Computed values

intermetallic TaNbRu2Cu4 (Pmm2) (+2% uniaxial strain along [001]) was studied in r2SCAN meta-GGA, where its longest distance from Ta to its first shell of neighbours equals 2.757 Å and its mean transverse strain equals -0.732 %.
indium aluminum sulfide (InAlS3) (P6_3/mmc) (-2% biaxial strain in the (10-10) plane) was studied in DFT (PBEsol), where its lattice constant c equals 14.90 Å, its density equals 3.943 g/cm³, its mean distance to the nearest neighbour equals 2.391 Å, its shortest distance from S to its first shell of neighbours equals 2.269 Å, its longest distance from S to its first shell of neighbours equals 2.663 Å and its strain normal to the (10-10) plane equals 2.230 %.
Within MS2, TiAlB4 (P6/mmm) (+3% biaxial strain in the (11-20) plane) is found to have a computed band gap of 0.0 eV.
oxygen (P4_2/mnm) was studied in HSE06+D3, where its largest spin moment on one atom equals 0.830 μB and its median energy of the optical transitions equals 16.93 eV.
Mg2Cd8S6TeSe3 (Pm) (at 4 GPa) was studied in r2SCAN meta-GGA, where its hole mass (harmonic mean over directions) equals 0.522 m_e.
Within r2SCAN meta-GGA, intermetallic Nb5Ni (Cmmm) (-1% uniaxial strain along [001]) is found to have a longest distance from Nb to its first shell of neighbours of 3.274 Å and a mean transverse strain of 0.345 %.
LaMnCoP2 (F222) was studied in SOGGA, where its density of states within about 0.4 eV of the Fermi level equals 0.703 states/eV per atom.
Within r2SCAN meta-GGA, lithium silver chromium oxide (LiAgCrO4) (I-4) (+2.4% uniaxial strain along [001]) is found to have a volume of 15 Å³ per atom.
intermetallic Ni7Ag (Fmm2) was studied in r2SCAN meta-GGA, where its net magnetic moment equals 0.6 μB per atom.
ReSn3S6Se2 (Pm) was studied in DFT-LDA (remark: doubtful: it includes the strain energy of another functional's geometry), where its formation energy equals -0.5 eV per atom.
cadmium tungsten vanadium nitride (Cd2WVN4) (P-6m2) was studied in PET-OMat-S (machine-learned potential), where its formation energy equals -0.1 eV per atom.
Within r²SCAN+rVV10, intermetallic Ag7In (Fm-3m) is found to have a volume of 17 Å³ per atom.
lanthanum nickel platinum oxide (La2NiPtO6) (C2/m) (spins up-up-down) was studied in DFT (PBEsol), where its net magnetic moment equals 0.1 μB per atom.
rubidium sodium zinc selenide (RbNaZnSe2) (C2/c) (on the lattice of RbNaZnS2) was studied in mBJ, where its computed smallest direct gap equals 3.943 eV.
Within r2SCAN meta-GGA, intermetallic V3Co (Pm-3n) (+3% uniaxial strain along [110]) is found to have a density of 7.063 g/cm³, a mean distance to the nearest neighbour of 2.376 Å, a shortest distance from V to its first shell of neighbours of 2.298 Å, a longest distance from V to its first shell of neighbours of 2.880 Å and a mean transverse strain of -0.840 %.
Within HSE06 hybrid DFT, cesium indium antimonide (Cs2InSb) (P2_1/m) (remark: doubtful) is found to have a mean electron effective mass of 0.61 electron masses.